First-principles data

Q: What does the RPA on a reaction (on r2SCAN's orbitals, with some energies from r2SCAN) give for tetragonal As2Mg [No. 98] (remark: with the correction of another form of a product)?
A: The RPA reaction energy for release of solid As is -0.04 eV per As atom.